Calculated properties

r2SCAN+rVV10 run on Ba3MgCdAs2Se2 in R3m finished: volume = 30.9 Å³ per atom